{"compound": "EuTiO3Cl", "space_group": "C2/m", "system": "(100) surface, 9.3 Å film", "method": "r²SCAN", "E_vac − E_CBM [eV]": 5.79}